Calculated properties

We ran r2SCAN+rVV10 on HfCp(NMe2)3 adsorbed on bare Mo(110) (coverage 0.89 per nm², intact) and found that its net Bader charge on the adsorbate is -0.51 e and its work function change on adsorption is -1.71 eV.
When Co(CO)3(NO) adsorbed on the CO-precovered Si-terminated CoSi2(111) surface (3.6 CO/nm²) (in-plane cell area 1.12 nm²) is calculated with rev-vdW-DF2, the net Bader charge on the adsorbate is -0.04 e, the work function change on adsorption is -0.09 eV and the highest harmonic wavenumber of the adsorbate is 2073 cm-1.
We ran r2SCAN+rVV10 on SiH3(NiPr2) adsorbed on amorphous Si3N4 with 4.3 NH2 and 4.3 NH per nm² (coverage 0.86 per nm², intact) (remark: one small patch, and a learned potential made the glass; the surface is metastable, as it has a lower form) and found that its net Bader charge on the adsorbate is -0.01 e and its vacuum level shift on adsorption is -0.06 eV.
When CCOH(ads) on Ru(10-15) is calculated with rev-vdW-DF2, the net Bader charge on the adsorbate is -0.73 e, the work function change on adsorption (one adsorbate per 1.35 nm²) is -0.03 eV and the highest harmonic wavenumber of the adsorbate is 3507 cm-1.
When N adsorption on bare β-Ga2O3(010) (0.73 adsorbates per nm²) is calculated with r2SCAN+rVV10 (remark: the surface is metastable, as it has a lower form; a bond of the surface opens), the net Bader charge on the adsorbate is -0.47 e, the vacuum level shift on adsorption is 0.08 eV and the magnitude of the adsorbate's Hirshfeld spin moment is 0.61 μB.
We ran rev-vdW-DF2 on Rh(acac)3 adsorbed on Rh(111) precovered with 2.5 CH3 per nm² (1.57 nm² cell, acac: acetylacetonate) (remark: the search may have missed a lower arrangement of the layer) and found that its net Bader charge on the adsorbate is -0.78 e, its work function change on adsorption is -0.72 eV and its highest harmonic wavenumber of the adsorbate is 3111 cm-1.
When W(NtBu)2(NMe2)2 adsorbed on Si(110), with one H on each top Si atom (non-dissociative adsorption, θ = 0.60 nm⁻²) is calculated with r2SCAN+rVV10, the net Bader charge on the adsorbate is -0.01 e and the vacuum level shift on adsorption is -0.20 eV.
We ran rev-vdW-DF2 on CH3N(C)CHC(ads) on Ni(111) and found that its net Bader charge on the adsorbate is -0.65 e, its work function change on adsorption (one adsorbate per 0.85 nm²) is -1.28 eV and its highest harmonic wavenumber of the adsorbate is 3073 cm-1.
When SrCp2 adsorbed on α-cristobalite SiO2(101) with 4.9 single silanols per nm² (coverage 0.61 per nm², intact) is calculated with r2SCAN+rVV10, the net Bader charge on the adsorbate is 0.08 e and the vacuum level shift on adsorption is 0.52 eV.
We ran r2SCAN+rVV10 on CF4 on fluorinated m-HfO2(-111), surface F density 18.3 × 10¹⁴ cm⁻² (non-dissociative adsorption, θ = 0.76 nm⁻²) (remark: the surface is metastable, as it has a lower form) and found that its net Bader charge on the adsorbate is 0.00 e and its vacuum level shift on adsorption is -0.15 eV.
We ran r2SCAN+rVV10 on TiI4 on θ = 0.25 ML O (fcc hollows, 2×2) on Ir(111) (non-dissociative adsorption, θ = 0.98 nm⁻²) (remark: at best metastable, as a reacted form is lower in r2SCAN+rVV10; a bond of the surface opens) and found that its net Bader charge on the adsorbate is 0.97 e and its work function change on adsorption is -0.19 eV.
We ran rev-vdW-DF2 on an adsorbed H atom on the mixed Ni–Si termination of NiSi(111) in the presence of preadsorbed O (10.4 atoms nm⁻²) (in-plane cell area 1.16 nm²) (remark: the surface itself rearranges; the layer rearranges into a lower form than its reference; the layer has a lower arrangement that the search missed; the search may have missed a lower arrangement of the layer; may include a further rebuilding of the surface) and found that its net Bader charge on the adsorbate is -0.49 e, its work function change on adsorption is 0.06 eV and its highest harmonic wavenumber of the adsorbate is 1499 cm-1.
We ran r2SCAN+rVV10 on PhSH adsorbed on bare TiN(100) (coverage 0.86 per nm², intact) and found that its net Bader charge on the adsorbate is -0.10 e and its work function change on adsorption is -0.26 eV.
When CrO2Cl2 adsorbed on bare Cu(111) (coverage 1.14 per nm², intact) is calculated with r2SCAN+rVV10, the net Bader charge on the adsorbate is -1.25 e, the work function change on adsorption is 0.42 eV and the magnitude of the adsorbate's Hirshfeld spin moment is 1.91 μB.
When CH2C(O)CHCC adsorbed on Co(0001) is calculated with rev-vdW-DF2, the net Bader charge on the adsorbate is -1.36 e, the work function change on adsorption (one adsorbate per 0.85 nm²) is -0.29 eV and the highest harmonic wavenumber of the adsorbate is 3070 cm-1.